DFT results

Formula, Case, Theory, Remark, "Shortest bond distance from the Si atom, to a neighbouring N, charge state 0 [angstrom]", "Partial charge of the silicon atom from intrinsic atomic orbitals, charge state 0 [e]"
"Ga dangling bond with three N back-bonds where Si replaces the Ga, near the Si3N4/GaN interface on the polar faces", "depth 0.6 Å in the GaN, Ga-polar (0001) face against Si3N4, interface 1", DFT-HSE06, one site in one model, 1.882, 0.67